Formula; Symmetry; Case; Functional; Remark; Result
Cu8Sn (0 0 1) surface; I4/mmm; 3.7 Å slab; HISS; -; computed band-gap energy 0.00 eV
ordered Hf0.75Zr0.25S1.5Se0.5; P3m1; neutral missing S atom (v(S)) (site 3 of 6), 48 atoms/cell; r2SCAN+D3(BJ); -; "average outward relaxation of the first-neighbor shell around the defect 0.071 Å; maximum displacement of a host atom from its unrelaxed position 0.073 Å"
AuSn4Sb3; Pmn2_1; neutral Au-on-Sn antisite defect (Au(Sn)) (site 1 of 3), 32 atoms/cell; DFT-PBEsol; -; "average outward relaxation of the first-neighbor shell around the defect -0.139 Å; maximum displacement of a host atom from its unrelaxed position 0.255 Å"
Zr5Ru (1 0 0) surface; C2/m; 5.1 Å slab; r2SCAN+SOC; doubtful: it includes the strain energy of another functional's geometry; surface energy γ 1.61 J m⁻²
Ca2Pd6Ge3; P31m; -; r2SCAN+SOC; -; density of electronic states g(E) within roughly 0.4 eV on either side of the Fermi level 0.445 states/eV per atom
Ta3V3CrGa; R3; -; DFT-HSE06; -; cell volume per atom 14.9 A^3/atom
CdHg2SeTe2 (1 0 0) surface; Cmc2_1; 13.5 Å slab; HISS+SOC; -; computed band-gap energy 1.41 eV
SrMg2Rh; Cmcm; (001) surface, 4.0 Å film; DFT-HSE06; doubtful: the k-mesh, or the interpolation on it, may be too coarse; work function Φ 3.35 eV
BaHfAs2O8; P-3; As-site Bi (Bi(As)), substitution level 1/6; PET-OMat-S (machine-learned potential); -; energy of substitution 3.40 eV
In5AlAs2Sb4; Pm; neutral Sb-on-In antisite defect (Sb(In)) (site 3 of 5), 24-atom supercell, referenced to the pure elements; DFT-r2SCAN; doubtful; defect formation enthalpy ΔHf 1.78 eV
CsLiHgF6 (11-20) surface; P312; 5.5 Å slab; DFT-r2SCAN; doubtful: the cells may differ in a second way, such as a distortion that only some of them made, so their differences needn't come from the stated change; electron affinity χ 7.11 eV
Y7AuO12; P1; close pair; GAM; -; "computed widest gap in the density of states around EF 1.783 eV; computed highest occupied to lowest unoccupied eigenvalue gap 1.783 eV"
NiZrF6; R-3; neutral missing Ni atom (v(Ni)), 32 atoms/cell; PBEsol+SOC; -; maximum absolute site-resolved orbital moment m_orb 0.219 μB
CaIn2PbCl6; R3; neutral native In interstitial (In(i)), 30-atom supercell, referenced to the pure elements; DFT-PBEsol; -; defect formation enthalpy ΔHf 1.23 eV
InGa5BAs7; R3m; Sn substituting for In, 1 in 4; PET-OMat-S (machine-learned potential); -; energy of substitution 0.20 eV
Ti3Nb2Ru5; P4/mmm; -; PET-OMat-S (machine-learned potential); -; bulk modulus 215 GPa